Computed values

With r2SCAN, we obtain for Ce2AsO2 in P63/mmc a rigidity modulus of 57 GPa and a modulus of elasticity in tension of 147 GPa. Calculations on Ti9GeS16 in P-3m1, No. 164 with r2SCAN yield a rigidity modulus of 51 GPa and a modulus of elasticity in tension of 121 GPa. With r2SCAN+D4, we obtain for Ta3S in P4/nmm, No. 129 a rigidity modulus of 63 GPa and a modulus of elasticity in tension of 155 GPa. Calculations on Na3Li3BeS4 in P63mc, No. 186 with r2SCAN yield a rigidity modulus of 27 GPa and a modulus of elasticity in tension of 67 GPa.